Calculated properties

glassy InGaZnO4, O atom (bonded to 2 In, 1 Ga and 1 Zn at 1.91 to 2.44 Å), defect-free quenched configuration #7
functional: DFT-r2SCAN
remark: such values missed their lab check; a learned potential made the glass
electric quadrupole coupling constant C_Q of the O-17 nucleus: -3.54 MHz
EFG asymmetry parameter η: 0.47